{"formula": "a free-standing (010) film of 8 cation layers cut from polar orthorhombic (Pca21) HfO2", "case": "polar axis c, bare", "xc": "PBEsol on r²SCAN+rVV10 geometries", "remark": "not checked against measurements", "surface energy γ (mean of both faces) [J/m2]": 1.92, "ΔE_tot w.r.t. the bulk P21/c phase [meV per cation]": 453.4, "parent-crystal ΔE vs. bulk monoclinic (P21/c) [meV per cation]": 60.0, "absolute electrostatic potential energy difference between the vacuum regions on either side of the slab [eV]": 0.00}
{"formula": "free-standing ZrO2 slab (parent phase: antipolar orthorhombic Pbca, orientation: (010), cation layers: 6)", "case": "indexing cell 10.1 × 5.3 × 5.1 Å, biaxial strain: -3%, adsorbates: none", "xc": "r²SCAN on r²SCAN+rVV10 geometries", "remark": "not checked against measurements", "surface energy γ (mean of both faces, relative to the equally strained crystal) [J/m2]": 1.81, "E_rel (ref. bulk m-phase, P21/c, at zero strain) [meV per cation]": 579.6, "energy of the equally strained parent crystal relative to the unstrained bulk monoclinic (P21/c) phase [meV per cation]": 124.7, "absolute electrostatic potential energy difference between the vacuum regions on either side of the slab [eV]": 0.00}
{"formula": "Pca2_1 Hf0.5Zr0.5O2 (110) slab in vacuum (8 cation layers)", "case": "polar axis c, Hf and Zr in alternate planes, with 1 × (3 O replaced by 2 N) on each face per 37 Å² cell", "xc": "one-shot HSE06 on r²SCAN+rVV10 orbitals and geometries", "remark": "not checked against measurements", "surface energy γ (mean of both faces, relative to the crystal and free NH3 and H2O at 0 K) [J/m2]": 3.36, "ΔE vs. bulk m-phase (P21/c) and free NH3 and H2O at 0 K [meV per cation]": 1031.9, "parent-crystal ΔE vs. bulk monoclinic (P21/c) [meV per cation]": 66.7, "substitution energy relative to the bare film per 3 O replaced with 2 N, with NH3 as reactant and H2O as product (negative if favourable) [eV]": 4.062, "ionization potential change ΔI compared with the bare slab (bulk valence band top to vacuum level, both faces averaged) [eV]": -0.31}
{"formula": "freestanding (100)-oriented brookite (Pbca) TiO2 film 6 cation layers thick", "case": "indexed using lattice constants 9.2 × 5.4 × 5.1 Å, double-sided O adsorption as peroxo species, +1 O per face per lateral cell of 28 Å²", "xc": "HSE06 on r²SCAN+rVV10 geometries", "remark": "not checked against measurements", "surface energy γ (mean of both faces, relative to the crystal and free O2 at 0 K) [J/m2]": 1.36, "adsorption energy per O atom as peroxide, relative to the bare film and O2 (negative if favorable) [eV]": 0.656, "absolute electrostatic potential energy difference between the vacuum regions on either side of the slab [eV]": 0.01, "ionization potential change ΔI compared with the bare slab (bulk valence band top to vacuum level, both faces averaged) [eV]": 0.12}
{"formula": "iridium monosilicide (102) surface", "sg": "#62", "case": "outer planes as cut: Si/Ir/Si/Si at depths of 0.0/0.3/0.4/0.7 Å, axes: 5.6 × 3.3 × 6.3 Å", "xc": "rev-vdW-DF2", "remark": "not checked against measurements", "surface energy γ (at mid-range chemical potentials) [J/m2]": 2.31, "surface energy γ (Si-poor limit) [J/m2]": 2.45, "surface energy γ (Si-rich limit) [J/m2]": 2.16}
{"formula": "dinickel silicide (100) surface", "sg": "#62", "case": "outer planes as cut: Ni/Ni/Ni/Ni at depths of 0.0/0.6/1.1/1.7 Å, axes: 5.0 × 3.7 × 7.0 Å", "xc": "optB88-vdW//rev-vdW-DF2", "remark": "not checked against measurements", "surface energy γ (at mid-range chemical potentials) [J/m2]": 2.65}
{"formula": "tantalum disilicide (10-12) surface", "sg": "#181", "case": "outer planes as cut: Si/Si2/Si/TaSi at depths of 0.0/0.5/0.9/1.3 Å", "xc": "RPBE//rev-vdW-DF2", "remark": "not checked against measurements", "surface energy γ (at mid-range chemical potentials) [J/m2]": 1.82}